DFT results

Formula, Symmetry, Functional, Formation energy [eV/atom]
Ce4IrSeS2, P2/m, MACE-MPA-0 (machine-learned potential), -1.60